[r2SCAN molecular dynamics] Mo(110), with half a layer of O in threefold hollows (2×1), recoil ejection of Mo from the surface, kick along the outward normal to the Mo atom, which has 10 Mo-Mo and 2 Mo-O bonds to the surface and lies 1.12 Å below the highest atom, 1.12 nm² cell at 0 K, one trajectory after a recoil of 11.75 eV: potential energy change at 104.78 fs = 8.82 eV, potential energy change at 131.78 fs = 9.33 eV, potential energy change at 164.77 fs = 9.89 eV, potential energy change at 203.77 fs = 9.06 eV
[r2SCAN molecular dynamics] Cl-capped Si(111) (one Cl per first-layer Si) functionalized with 5.2 F per nm² by displacement of Cl, recoil ejection of SiF from the surface, one run with SiF recoiling as a unit at an initial 7.684 eV along the outward normal, bound to the surface by 3 Si–Si bonds, its Si starting 2.06 Å below the uppermost atom, 1.15 nm² supercell at 0 K: potential energy change at 113.58 fs = 6.34 eV
[r2SCAN molecular dynamics] initially bare W(110), then modified (added O: 4.7 per nm²), recoil ejection of WO2 from the surface, kick along the outward normal to the group WO2 as a whole with ligands that it shared with its neighbours, which has 10 W-W and 4 O-W bonds to the surface and whose W lies 1.15 Å below the highest atom, 0.85 nm² cell at 0 K, one trajectory after a recoil of 14.04 eV: potential energy change at 197.74 fs = 11.15 eV, potential energy change at 239.72 fs = 10.84 eV, potential energy change at 308.58 fs = 11.68 eV
[r2SCAN molecular dynamics] clean Ru(0001) surface after addition of 7.9 O/nm², recoil ejection of O from the surface, outermost O atom with 3 O-Ru bonds to the surface, 5.819 eV recoil along the outward surface normal, 0.76 nm² cell, 0 K, single trajectory: potential energy change at 6.74 fs = 1.59 eV, potential energy change at 15.64 fs = 3.87 eV, potential energy change at 29.13 fs = 4.73 eV, potential energy change at 43.7 fs = 5.03 eV, potential energy change at 67.7 fs = 5.36 eV